Simulation summary

MoCoNi2Si5 (space group I-4m2, no. 119), substitutional Ti on the Mo site, 1 in 5 by r²SCAN => average DOS within approximately ±0.4 eV of the Fermi level 0.373 states/eV per atom
MgZrIn6 (space group P4/mmm, no. 123), substitutional Cu on the Mg site, 1 in 4 by GGA-PBEsol => average DOS within approximately ±0.4 eV of the Fermi level 0.462 states/eV per atom
Ti3TaAl4 (space group C2/m, no. 12), substitutional Zn on the Al site (site 1 of 2), 1 in 16 by r²SCAN => average DOS within approximately ±0.4 eV of the Fermi level 0.698 states/eV per atom
Ti4As3 (space group I-43d) by r²SCAN => average DOS within approximately ±0.4 eV of the Fermi level 0.772 states/eV per atom